Crystal & Symmetry & System & Functional & Remark & Result \\
\hline
the reaction Ir(CH2CHCHCH2)(Cp)* + O* → Ir(CH2CHCHCH)(Cp)* + OH* on Ir(100) & - & - & rev-vdW-DF2 & this method missed its lab check; the path may rise further; a lower path, on which other bonds change too, may exist; only an estimate, as no saddle converged & energy barrier measured from the isolated adsorbed reactants 0.61 eV \\
the reaction WBr5* → WBr4* + Br* on Si-terminated tetragonal WSi2(112) precovered with 5.6 Br per nm² & - & 1.24 nm² cell & rev-vdW-DF2 & the layer has a lower arrangement that the search missed; the surface itself rearranges; the layer rearranges into a lower form than its reference & d_TS(W-Br), breaking bond 3.02 Å; TS imaginary mode frequency with a frozen slab (absolute value) 47 1/cm; q_Bader(ads) at the TS -1.31 e; ZPE difference between transition state and initial state 0.00 eV \\
interstitial Sn atom in amorphous hydrogenated silicon carbonitride, a-SiCN:H, containing 21 at.% H & - & ground-state site in each structural model, averaged over models & HSE06 on r2SCAN geometries & not checked against measurements; the glass is a bond-switching model; the guest binds to a flaw of the glass in some cells; charge or spin leaves the guest in some cells; a charge between them is left out, as it didn't stay on the guest & E(4+/2+) - E_VBM 0.44 eV \\
initially adsorbate-free p(2×2) asymmetric-dimer Si(100) slab with Cl added at an areal density of 10.2 nm⁻² & - & one impact of a neutral 15 eV Ar atom, at normal incidence, aiming point 0.1 Å from the highest-lying atom (Cl), impact line 0.10 Å from Cl 1.0 Å higher than the top and 1.68 Å from Si at the top, slab temperature 0 K, depths taken below the host's highest atom, negative above it & r2SCAN molecular dynamics & one trajectory, not a mean & PE gain (t = 611.2 fs) 6.63 eV \\
reaction Mo((CH3)3CN)2(N(CH3)2)2* → Mo((CH3)3CN)2(N(CH3)2)* + N(CH3)2* on Mo(321) precovered with 3.0 N(CH3)2 per nm² & - & surface cell area 1.67 nm² & harmonic transition-state theory on rev-vdW-DF2 & this method missed its lab check on clean surfaces' barriers; the program warned about an electronic state; an adsorbed state may be short-lived; may be too fast, as any rise to the separated fragments isn't counted & log10(k_f/s⁻¹) at 200 °C -3.9; log10(k_f/s⁻¹) at 300 °C -2.2; log10(k_f/s⁻¹) at 400 °C -1.0 \\
the reaction HfF4* + SiI3* → HfF3* + SiFI3* on Si-terminated HfSi(210) (axes b < c < a) & - & - & optB88-vdW//rev-vdW-DF2 & this method puts whole depositions too far uphill; an adsorbate has partly split & ΔE_r (each adsorbed species calculated separately) 1.02 eV \\
clean (-111)-oriented monoclinic ZrO2 surface & - & surface Zr atom (bonded to 6 O, and to O of the adsorbate; 1.4 Å below the adsorbate-free surface's top heavy atom) beside reacted SiMe3(OMe) (split into C3H9Si (on O) and CH3O (on Zr)), 0.75 nm⁻² coverage & PBEsol ΔSCF on r2SCAN+rVV10 geometries & its lab check passed, but had no case like this; other products may be lower; less sure for a transition metal in a compound & Zr 3d5/2 core-level shift with respect to the substrate line 0.01 eV \\
formation of the H⁺ fragment ion from gaseous PH2(NiPr2)⁺ by neutral loss of PH(NiPr2) & - & - & ωB97M-V//ωB97X-D3(BJ) & not checked against measurements; the ion is at best metastable & 0 K dissociation energy 9.08 eV \\
rutile GeO2 & P42/mnm & N on O's site next to N on O's site, charge 0, spin 1, about C2h symmetry, nucleus: O with 3 Ge at 1.88 to 1.90 Å, 2.47 Å from the atom with the most spin, mean of 2 alike & DD-PBE0 on HSE06 geometries & - & ¹⁷O A_iso 2.77 MHz; ¹⁷O dipolar hyperfine coupling T (A∥ = a_iso + 2T) -0.65 MHz; ¹⁷O quadrupolar coupling constant C_Q 7.60 MHz; spin density integrated over the atom's Voronoi cell 0.001 electrons \\
beta-Ga2O3 & C2/m, no. 12 & substitutional germanium on the gallium site adjacent to substitutional titanium on the gallium site (GeGa–TiGa), charge +1, spin 1/2, on the Ga site with 4 O at a mean 1.84 Å and the Ga site with 6 O at a mean 2.00 Å, about C1 symmetry, nucleus: Ti with 6 O at 1.96 to 2.13 Å, part of the defect and with the most spin & DD-PBE0 on HSE06 geometries & transition-metal guests' couplings missed their lab check; the orbital term is left out, and may be large & dipolar hyperfine constant T for ⁴⁷Ti (A∥ = a_iso + 2T) 17.7 MHz \\
C & Fd-3m & Pt on C's site, net spin 0 μB at charge 0 and 1 μB at charge -1, in a metastable form at charge -1 & DD-r2SCAN & the spin is unsure & mass-weighted lattice relaxation ΔQ between the 0 and -1 charge states 0.92 amu^½ Å; peak atomic displacement for the 0/-1 charge-state pair 0.08 Å \\
third transition state in the aqueous cleavage of the Si-F bond of Si(OH)3-F by acid hydrolysis with H3O⁺ & - & 6 further explicit waters, etchant at 1 mol/L, associative path; at this point: Si-F breaks and 2 H transfers & B3LYP-D4/C-PCM & - & length of the Si–F bond to the leaving group 2.162 Å; absolute value of the imaginary frequency 179 1/cm \\
interstitial Cl near the interface of amorphous SiO2 on amorphous InGaZnO4 & - & 0.1 Å into the amorphous InGaZnO4 from interface 2, bonded to 1 O at charge +1, bonded to 1 In + 1 Si at charge -1 & TASK & one site in one model; the same calculation in HSE06 missed its lab check & effective correlation energy U for defect charge q = 0 -0.96 eV \\
the gas-phase protolysis RhCp(CO)2 + HBr → RhBr(CO)2 + CpH & - & - & transition-state theory with Eckart tunneling on ωB97M-V//ωB97X-D3(BJ) & this method missed its lab check on rates; a lower saddle may exist & log10 per-collision reaction probability (HPL, 100 °C) -18.0; log10 per-collision reaction probability (HPL, 200 °C) -15.2; log10 per-collision reaction probability (HPL, 300 °C) -13.3; log10 per-collision reaction probability (HPL, 400 °C) -12.0 \\
amorphous ternary oxide containing indium and gallium in a mole ratio of 1 to 1 & - & O atom (bonded to 2 In and 2 Ga at 1.98 to 2.54 Å), defect-free, melt-quenched sample 5 & r2SCAN with semicore states & such values missed their lab check; a learned potential made the glass & NQCC C_Q for ¹⁷O 2.60 MHz \\
amorphous multicomponent oxide with In, Ga and Zn cations in a mole ratio of 1:3:6 & - & O atom (bonded to 1 Ga and 3 Zn; to 1 Ga and 2 Zn without the defect; 3.98 Å from the defect) at interstitial H (charge +1; as a hydroxyl; nearest metals Zn at 2.3 Å, Zn at 2.4 Å, Zn at 2.5 Å, Zn at 2.6 Å and In at 2.8 Å) & r2SCAN meta-GGA & such values missed their lab check; a learned potential made the glass; includes a lasting rearrangement of the glass; the sign means little, as η is near 1 & NQCC C_Q for ¹⁷O 1.81 MHz; η (EFG) 0.93 \\
gaseous CF2ICF2I & - & name: tetrafluoro-1,2-diiodoethane & G0W0@ωB97X-D3(BJ)//ωB97X-D3(BJ) & not checked against measurements & binding energy of occupied level 13 counted down from the HOMO, degenerate levels counted once 20.4 eV; binding energy of occupied level 14 counted down from the HOMO, degenerate levels counted once 20.5 eV; binding energy of occupied level 15 counted down from the HOMO, degenerate levels counted once 21.8 eV; binding energy of occupied level 16 counted down from the HOMO, degenerate levels counted once 22.0 eV; binding energy of occupied level 17 counted down from the HOMO, degenerate levels counted once 23.6 eV; binding energy of occupied level 18 counted down from the HOMO, degenerate levels counted once 25.7 eV \\
clean Ru(0001) & - & band of the Si-Cl stretch of Cl bonded to Si (mixed with the symmetric Ru-Si stretch of Si bonded to Cl and three Ru; one mode per cell) at the reacting site before the step SiH2Cl* → SiH2* + Cl* (earlier: SiH2Cl2 dissociates at its bond to Cl), cell area 1.0 nm² & r2SCAN+rVV10 & such values missed their lab check in r2SCAN+rVV10; two H had left the Si atom beforehand, which the equation doesn't show & harmonic frequency ω 625 1/cm; harmonic frequency ω of the deuterated analog (D for H) 623 1/cm \\
first intermediate in the aqueous cleavage of the Si-Si bond of SiF3-Si(SiH3)(GeH3)2 (a cluster model of SiGe) by HF & - & 3 further explicit waters, etchant at 1 mol/L, associative path; at this point: adduct & ωB97M-V/SMD//B3LYP-D4 & - & Si(central)–Si(leaving) Wiberg index 0.87; charge of the central Si in Knizia's intrinsic atomic orbital scheme 1.72 e; IAO atomic charge on the departing Si atom -0.19 e \\
MoC & P-6m2 & Cr migration by the interstitial mechanism & PBEsol on r2SCAN geometries & not checked against measurements & E_m in the (001) plane 1.66 eV; upper bound on the 3D migration barrier 3.23 eV; highest saddle-point energy along the Cr diffusion path relative to bulk Cr 7.94 eV \\
aminated monoclinic HfO2(001), with 3.8 bridging NH2 and 3.8 bridging OH per nm² & - & O atom (bonded to H and C; donating an H bond to O) of intact adsorbed HCOOH, coverage 0.95 per nm² & r2SCAN+rVV10 & the surface is metastable, as it has a lower form; at best metastable, as a reacted form is lower & O–H bond length 1.03 Å; O–C bond length 1.30 Å; H···A contact length of the donated hydrogen bond (A = O) 1.57 Å; height relative to the topmost heavy atom of the surface before adsorption 1.7 Å \\
interstitial hydrogen in amorphous indium gallium zinc oxide (In:Ga:Zn = 1:1:2) & - & sample #4, 162 atoms & HSE06 (relaxed in HSE06) + transition-state theory with r2SCAN prefactors & a learned potential made the glass; the activation energy is too high, to judge by measurements & log₁₀(D / cm² s⁻¹) at 400 °C for E_F = E_CBM, including trapping at q = -1 -12.3 \\
first intermediate in the aqueous cleavage of the Si-Si bond of SiH(NH2)2-SiH3 (a cluster model of silicon-rich nitride) by water & - & 3 further explicit waters, in pure water, associative path; at this point: adduct & B3LYP-D4/C-PCM & - & Si–Si distance to the leaving group 2.360 Å; silicon–oxygen distance in the new bond 1.750 Å; angle between the newly formed bond and the leaving-group bond 99 degrees \\
one Se atom on freestanding graphene with a 21.8° 5-7 tilt boundary & - & - & r2SCAN+rVV10 & bonds of the sheet break open; the atom probably desorbs more easily than it passes & zero-point energy correction to the permeation barrier from the adsorption site 0.02 eV \\
isolated S atom on free-standing pristine single-layer 1H-WSe2 & - & - & rev-vdW-DF2 on r2SCAN+rVV10 geometries & r2SCAN+rVV10 missed the one such barrier measured; bonds of the sheet break open; the guest pulls one of the sheet's atoms from its place; partly strain, at r2SCAN+rVV10's lattice constant & E(TS) − E(sheet) − E(free atom) for passage through the sheet 1.99 eV \\
wurtzite GaN & P63mc, no. 186 & substitutional arsenic on the nitrogen site adjacent to a fluorine interstitial (As_N–F_i), charge 0, spin 1/2, about Cs symmetry, nucleus: Ga with 3 N at 1.93 to 1.95 Å, 1 F at 2.15 Å and 1 As at 2.40 Å, 2.4 Å from the atom with the most spin & DD-PBE0 on HSE06 geometries & this charge is never the stable one & ⁶⁹Ga quadrupolar coupling constant C_Q 38.4 MHz; spin density integrated over the atom's Voronoi cell 0.052 electrons \\
an O vacancy near the interface of ZrO2/SiO2 on Si(001) & - & 2.7 Å into the amorphous SiO2 from interface 3, the second interface of SiO2 with ZrO2, at a site bonded to 1 Si + 1 Zr & HSE06 hybrid DFT & one site in one model; this method missed its lab check & vertical trap level E_T − E_V(Si) for charge +1 → 0 1.58 eV; relaxation energy after the vertical transition from charge +1 to 0 1.16 eV; 1D configuration coordinate offset ΔQ, charge states +1/0 6.7 amu^½ Å \\
amorphous In-Ga-Zn oxide (In:Ga:Zn = 1:2:1) & - & O atom (bonded to 1 In, 1 Ga and 1 Zn; 3.92 Å from the defect) at an O vacancy (charge 0; the missing O was bonded to 1 In and 2 Ga; nearest metals Ga at 1.6 Å, Ga at 1.6 Å, In at 2.9 Å, Ga at 3.1 Å and Zn at 3.1 Å) & LAK on r2SCAN geometries & such values missed their lab check; a learned potential made the glass & NQCC C_Q for ¹⁷O -4.50 MHz \\
amorphous ternary oxide containing gallium and zinc in a mole ratio of 1 to 5 & - & Zn atom (bonded to 4 O; 3.91 Å from the defect) at an O vacancy with one H 2.3 Å away (charge -1; as H on metal; the missing O was bonded to 1 Ga and 3 Zn; the metals nearest to the vacant site are Zn at 1.3 Å, Ga at 1.5 Å, Zn at 2.0 Å, Zn at 2.4 Å and Zn at 3.5 Å) & r2SCAN meta-GGA & not checked against measurements; a learned potential made the glass; metals trap two of the electrons, and in HSE06 such forms are almost never as stable as charge +1; without the cell's charged background, about 0.2 eV higher per unit of positive charge; with the core hole its sign may differ & Zn 1s binding energy shift in the initial-state approximation, relative to the Zn mean in the pristine film -0.05 eV; Zn 1s binding energy shift without final-state effects, relative to the same atom in the absence of the defect 0.27 eV \\
sinoite (Si2N2O) & - & substitutional titanium on the silicon site (TiSi), M_tot = 2 μ_B at q = -2, M_tot = 1 μ_B at q = -3, metastable state at q = -2 & DD-r2SCAN & one charge is never the lowest (negative U); such values missed their lab check & lattice relaxation energy in charge state -2, starting from the relaxed structure of charge state -3 1.20 eV; Huang-Rhys parameter for charge state -2, from the relaxed geometry of charge state -3 20; energy of the effective phonon mode at charge -2, 1D configuration coordinate for the -2/-3 transition 52 meV; lattice relaxation energy in charge state -3, starting from the relaxed structure of charge state -2 1.35 eV; Huang-Rhys parameter for charge state -3, from the relaxed geometry of charge state -2 20; energy of the effective phonon mode at charge -3, 1D configuration coordinate for the -2/-3 transition 60 meV \\
amorphous ternary oxide containing indium and gallium in a mole ratio of 1 to 2 & - & In atom (bonded to 6 O; 3.50 Å from the defect) at interstitial H (charge -1; as H on metal; nearest metals Ga at 1.6 Å, In at 2.5 Å, Ga at 2.7 Å, Ga at 2.8 Å and In at 3.5 Å) & r2SCAN meta-GGA & not checked against measurements; a learned potential made the glass; usually not the lowest form at this charge; includes a lasting rearrangement of the glass; without the cell's charged background, about 0.2 eV higher per unit of positive charge; with the core hole its sign may differ & In 1s binding energy shift in the initial-state approximation, relative to the In mean in the pristine film -0.68 eV; In 1s binding energy shift without final-state effects, relative to the same atom in the absence of the defect 0.03 eV \\
gaseous SiMeCl3 & - & name: trichloro(methyl)silane & binary-encounter-Bethe (BEB) theory on G0W0 levels//ωB97X-D3(BJ) & not checked against measurements & energy of the electron-impact ionisation cross-section maximum 69 eV \\